{"formula": "LiRhZnSb", "sg": "F-43m", "xc": "r2SCAN meta-GGA", "net moment [μB per atom]": 0.00}
{"formula": "SrCrSiS4", "sg": "I-4, #82", "xc": "r²SCAN+rVV10", "net moment [μB per atom]": 0.00}